When Si on Hf's site near the interface of monoclinic HfO2(001) on amorphous SiO2 (m-HfO2, 1.3 Å from interface 1, 7×O coordination) is calculated with HSE06 (remark: one site in one model; involves a charge at which the stack's own anions bond to each other; this method missed its lab check), the effective correlation energy U (charge +1) is -0.47 eV. When V_Si near the polar-face nitrided SiO2–4H-SiC interface (3.8 Å into the 4H-SiC from interface 2, the C face, (000-1), of 4H-SiC against nitrided SiO2, at a site bonded to 4 C) is calculated with HISS (remark: one site in one model; the defect moves or rebonds away from this site; the same calculation in HSE06 missed its lab check), the effective correlation energy U (charge -1) is 0.94 eV. We ran r2SCAN on H_i near the SiO2/Si0.5Ge0.5(001) interface, Si0.5Ge0.5 strained to Si (1.1 Å from interface 2 in a-SiO2, bonded to 2 Si for q = +1 and to 1 Si for q = -1) (remark: one site in one model; its rebonding leaves an atom further out short of a bond; its depth differs with its charge; the same calculation in HSE06 missed its lab check) and found that its effective correlation energy U (charge 0) is 0.27 eV. We ran TASK on Hf_Si close to the HfO2–Si(001) interface (1.3 Å into the Si from interface 2, the lower (001) face of Si against HfO2, at a site bonded to 4 Si) (remark: one site in one model; includes a wider rearrangement of the stack) and found that its effective correlation energy U (charge -1) is -0.27 eV. When a Ge vacancy near the interface of pseudomorphic Ge on Si(001) (8.0 Å into the Ge from interface 1, at a site bonded to 4 Ge) is calculated with HISS (remark: one site in one model; the same calculation in HSE06 missed its lab check), the effective correlation energy U (charge -1) is 0.27 eV. When an N vacancy near the interface of SiO2 on GaN(1-100) (1.7 Å into the GaN from interface 1, at a site bonded to 4 Ga) is calculated with HISS (remark: one site in one model; the defect moves or rebonds away from this site; includes a wider rearrangement of the stack; its rebonding leaves an atom further out short of a bond; the same calculation in HSE06 missed its lab check), the effective correlation energy U (charge +2) is 0.09 eV. When nitrogen substituting for oxygen near the interface of amorphous HfO2 on amorphous InGaZn4O7 (4.0 Å from interface 2 in a-InGaZn4O7, coordinated by 1 Ga and 2 Zn) is calculated with HSE06 (remark: one site in one model; not converged with the cell's size; this method missed its lab check), the effective correlation energy U (charge +2) is 1.23 eV, the effective correlation energy U (charge +1) is -0.33 eV and the effective correlation energy U (charge 0) is 0.24 eV. When a Si vacancy near the interface of nitrided SiO2 on Si(110) (site with 4 bonded Si neighbours, 2.7 Å into Si from interface 1) is calculated with HSE06 (remark: one site in one model; a nearby site is lower; a lower state of another sort isn't counted; the defect moves or rebonds away from this site; includes a wider rearrangement of the stack; its rebonding leaves an atom further out short of a bond; this method missed its lab check), the effective correlation energy U (charge -1) is -0.15 eV. We ran r2SCAN on O_i point defect near the interface of a-HfO2 on a-InGa3Zn2O8 (0.7 Å deep in the amorphous HfO2 measured from interface #1, number of bonds: 1 to O for charge +2 e, 2 to Hf and 2 to Zn for charge -2 e) (remark: one site in one model; includes a wider rearrangement of the stack; not converged with the cell's size; the same calculation in HSE06 missed its lab check) and found that its effective correlation energy U (charge -1) is -0.44 eV. When O_As defect near the interface between Al2O3 and As-terminated In0.5Ga0.5As(001) (9.4 Å into the In0.5Ga0.5As from interface 2, the lower As-terminated (001) face of In0.5Ga0.5As against Al2O3, at a site bonded to 2 Ga + 2 In) is calculated with TASK (remark: one site in one model; the same calculation in HSE06 missed its lab check), the effective correlation energy U (charge 0) is -0.39 eV. When O_i point defect near the interface of a-HfO2 on a-In2O3 (a-In2O3 side, 5.0 Å from interface 2, nearest neighbors 2 In and 1 O (q = +2), 3 In (q = -2)) is calculated with TASK (remark: one site in one model; includes a wider rearrangement of the stack; the defect moves or rebonds away from this site; not converged with the cell's size; the same calculation in HSE06 missed its lab check), the effective correlation energy U (charge -1) is -0.61 eV. When N_i point defect near the interface of a-Al2O3 on a-InGaZn4O7 (in a-InGaZn4O7, 1.7 Å from interface 1, nearest neighbours 1 Al + 2 O (q = +3) and 1 O + 3 Zn (q = -1)) is calculated with TASK (remark: one site in one model; not converged with the cell's size; its depth differs with its charge; the same calculation in HSE06 missed its lab check), the effective correlation energy U (charge +2) is 1.42 eV and the effective correlation energy U (charge +1) is -0.86 eV.